Gd2Si2O7 (space group P21/c), interstitial Cd; r²SCAN; single-atom cadmium binding energy in the host: -5.31 eV; V(host + one Cd atom) − V(host): 40.3 Å^3; Cd-induced change in net cell magnetic moment (one atom added): 0.00 μB
Sc4C3 (scandium carbide) (space group I-43d, cubic), Cd interstitial; r²SCAN (remark: with the framework broken); single-atom cadmium binding energy in the host: -6.64 eV
wurtzite aluminum nitride (space group P6_3mc, hexagonal), Cd interstitial; r²SCAN (remark: with the framework broken); single-atom cadmium binding energy in the host: -10.62 eV